[r2SCAN+rVV10] LaCuSb2 in P4/nmm, (100) surface, 8.7 Å film: work function = 3.79 eV
[PBE+rVV10L] (010) TiHf₂CN₂ surface in Imm2, thickness t = 9.0 Å: work function = 2.86 eV
[DFT-r2SCAN] (100) WTaN₂ surface in Pmn2₁, thickness t = 6.1 Å: work function = 4.07 eV
[DFT-r2SCAN] ZrN, (101̄0) thin film, film thickness ~11 Å: work function = 3.99 eV
[DFT-PBE] (100) ordered NiGe₀.₅Si₀.₅ surface in P2₁, thickness t = 9.3 Å: work function = 4.56 eV
[PBE+D4] (001) pyrite-type AuSb₂ surface, thickness t = 10.0 Å: work function = 4.24 eV
[DFT-PBE] (110) CoVSi surface in F4̄3m, thickness t = 9.6 Å: work function = 4.42 eV
[r2SCAN+D3(BJ)] (100) ZrHfCN surface in Pmn2₁, thickness t = 8.1 Å: work function = 3.62 eV
[DFT-PBEsol] (100) WNbSi₄ surface in Cmmm, thickness t = 6.8 Å: work function = 4.27 eV
[DFT-r2SCAN] Cu₃Au, (111) thin film, thickness ~11 Å, Ag replacing the outermost Cu atoms: work function = 4.74 eV
[DFT-PBE] (010) Pd₅PtSi₃ surface in Amm2, thickness t = 16.8 Å: work function = 4.66 eV
[PBE+D3(BJ)] ReMo₂S₆ in Cm, isolated sheet, 2-layer: work function = 4.22 eV
[PW91] NiSi in Pmmn, (010) surface, 9.8 Å film: work function = 4.94 eV; vs measured: NiSi (Pnma): work function 4.82 eV
[DFT-PBE] (110) AlGaNiRu surface in P4mm, thickness t = 6.3 Å: work function = 4.74 eV
[DFT (LDA)] (100) Fe₂BaP₂ surface in I4/mmm, thickness t = 7.6 Å (remark: doubtful): work function = 4.16 eV
[DFT (LDA)] (001) NiPdGeSi surface in P2₁/m, thickness t = 6.0 Å: work function = 4.73 eV
[DFT-PBE] (010) Pt₅PdGe₃ surface in Amm2, thickness t = 5.8 Å: work function = 5.10 eV
[DFT-r2SCAN] (112̄0) CoNaOTe surface in R3m, thickness t = 6.5 Å (remark: doubtful: the cells may differ in a second way, such as a distortion that only some of them made, so their differences needn't come from the stated change): work function = 4.06 eV
[DFT (LDA)] SnGeSb₄Se₈ in Cm, isolated sheet, 2-layer (remark: doubtful): work function = 4.70 eV
[DFT-PBEsol] (010) ordered Hf₀.₅Zr₀.₅Si surface in Pmc2₁, thickness t = 15.7 Å: work function = 3.92 eV
[DFT-PBE] ScAg2 in I4/mmm, (001) surface, 13.5 Å film: work function = 4.40 eV
[r2SCAN+rVV10] PbSnSe2Te in R3m, sheet, 3 layers (remark: doubtful): work function = 4.90 eV
[DFT-r2SCAN] (001) Ag₂Mg surface in Cmcm, thickness t = 11.9 Å (remark: doubtful: the k-mesh, or the interpolation on it, may be too coarse): work function = 4.27 eV
[rVV10] SnTiSe₄ in P2/m, isolated sheet, 2-layer: work function = 5.80 eV